First-principles data

Q: What does HSE06 hybrid DFT give for the vacancy–vacancy complex (V_N–V_Ga) in gallium mononitride (charge +3, spin 3/2, about Cs symmetry, nucleus: Ga with 4 N at 1.93 to 1.94 Å, 1.94 Å from the atom with the most spin, mean of 2 alike, the higher in isotropic coupling's size of 2 such) (remark: a state with opposed spins is lower; the ground state is unsure; the isotropic part lacks core polarization)?
A: The Fermi contact term for ⁶⁹Ga is -35.2 MHz and the Ga-69 dipolar hyperfine constant A_dip (A∥ = A_iso + 2A_dip) is -0.35 MHz.